Simulation summary

Calculations on Li₂PbMgCl₆ [R3] with r2SCAN meta-GGA yield a mean Bader basin volume V_Bader of Li of 3.8 Å³, a mean Bader basin volume V_Bader of Pb of 24.1 Å³, a mean Bader basin volume V_Bader of Mg of 5.7 Å³ and a mean Bader basin volume V_Bader of Cl of 31.5 Å³.
Calculations on Ba₂SrAg [P2₁2₁2₁] with r2SCAN meta-GGA yield a V_zz at the Sr nucleus of -3.18 ×10²¹ V/m², a quadrupole asymmetry parameter for strontium of 0.48, a magnitude of the Sr quadrupole coupling constant of 23.4 MHz, a highest NQR transition frequency for Sr of 3.83 MHz, a V_zz at the Ag nucleus of 3.71 ×10²¹ V/m² and a quadrupole asymmetry parameter for silver of 0.99.